* Ag2HgSe3SiTe (space group Cm): PET-OMAD-S (machine-learned potential) bulk modulus B0 46 GPa
* Ag12AuSn3 (space group Amm2), Ga-on-Sn substitution (Ga_Sn) (site 1 of 2), on 1 of 6 sublattice sites: WC (remark: doubtful: it includes the strain energy of another functional's geometry) ΔE_sub -0.01 eV
* Ba2ZnSn (space group P21/m), (010) surface, 7.2 Å film: r²SCAN+SOC (remark: doubtful: it includes the strain energy of another functional's geometry) surface energy σ 0.56 J/m^2
* Ca2F8Rh (space group C2/m): r2SCAN meta-GGA volume per atom 13.4 A^3/atom
* C2Hf3N3Zr2 (space group C2/m), Ti-on-Zr substitution (Ti_Zr), on 1 of 6 sublattice sites: r2SCAN meta-GGA a 5.617 angstrom, unit-cell edge length b 3.241 angstrom, unit-cell parameter c 13.32 angstrom, mean distance between the dopant and its 6 nearest neighbours 2.244 angstrom, change in average atomic volume -1.243 %
* La2TiIr4Ge3 (space group C222), Co substituting for Ir (site 1 of 3), 1 in 12: DFT (PBEsol) DOS within ~0.4 eV of EF 0.685 states/eV per atom
* YNiSn (space group P31m), In substituting for Sn, 1 in 9: DFT (PBEsol) ΔE_sub 0.55 eV
* GaRu5Ti4 (space group P4/mmm): HSE12s DOS within ~0.2 eV of EF 0.178 states/eV per atom
* PdRhSc2 (space group P4/mmm): DFT (PBEsol) second-order elastic constant C13 115.7 GPa, second-order elastic constant C33 179.2 GPa, second-order elastic constant C44 55.34 GPa, Voigt-Reuss-Hill Poisson ratio ν_VRH 0.352, polycrystalline longitudinal elastic wave velocity vl 5.149 km/s, vt (polycrystal) 2.463 km/s
* AgAlY (space group P-62m): r2SCAN meta-GGA DOS within ~0.2 eV of EF 0.569 states/eV per atom
* Ga5As3Se3 (space group Pmm2), Hg substituting for Ga (next to 3 As and 1 Se), 1 in 30: DFT-LDA (remark: doubtful: it includes the strain energy of another functional's geometry) ΔE_sub 1.31 eV
* Hf2NbO8Sc (space group I-4), neutral Hf-site vacancy (V_Hf) (4-fold site), periodic cell with 24 atoms: r²SCAN+D3(BJ)-ATM total magnetic moment per cell 4 μ_B, maximum site-projected spin moment 0.792 μ_B
* AgPS4Zn (space group I-4), Ge-on-P substitution (Ge_P), on 1 of 5 sublattice sites: r2SCAN meta-GGA ΔE_sub 0.72 eV
* β-As2Te3, Br-on-Te substitution (Br_Te) (6-fold site), on 1 of 21 sublattice sites: r²SCAN+D3(BJ)-ATM calculated widest gap in the density of states around EF 0.376 eV, calculated HOMO-LUMO gap 0.000 eV; vs experiment: undoped As2Te3 (C2/m): band gap = 1.0 eV (298 K)
* HgMgS6Zn4 (space group P3m1), neutral antisite Hg on the Zn sublattice (Hg_Zn) (site 1 of 4), periodic cell with 36 atoms: HSE06 hybrid DFT calculated widest gap in the density of states around EF 2.014 eV, calculated HOMO-LUMO gap 2.014 eV
* NaYTl2Cl6 (space group R-3), neutral Y vacancy, 40-atom cell, from the pure elements: r2SCAN meta-GGA formation energy 10.86 eV